First-principles data

NbVC (C2/m), neutral C vacancy (next to 4 Nb and 2 V), 36-atom cell, from the pure elements by r²SCAN -> E_f 2.77 eV
MoWSi2Ge2 (Cmmm, no. 65) by PET-OMat-S (machine-learned potential) -> ΔH_mix relative to MoSiGe (Cmmm) and WSiGe (Cmmm) 0.453 meV atom⁻¹
(010)-oriented VWAsP surface (Pmn2_1, no. 31), t_film = 5.7 Å by rMS-RPBEl -> N(E) within ~0.2 eV of EF 0.770 states/eV per atom
Mg4In5Ga (P4/mmm, no. 123) by r²SCAN -> N(E) within ~0.4 eV of EF 0.356 states/eV per atom
WCrMn4 (F-43m, no. 216), copper dopant on a chromium site (Cu_Cr), sublattice concentration 1/4 by GGA-PBEsol -> energy of substitution 0.56 eV
Hf4Co2Ni2Si5Ge3 (Cm, no. 8) by HSE -> formation enthalpy -0.48 eV atom⁻¹
(110)-oriented Ti5Se4 surface (I4/m, no. 87), t_film = 6.8 Å by GGA-PBEsol -> work function φ 3.65 eV
(110)-oriented Ta3W2Mo surface (P4/mmm, no. 123), t_film = 4.5 Å by GGA-PBEsol -> N(E) within ~0.2 eV of EF 1.280 states/eV per atom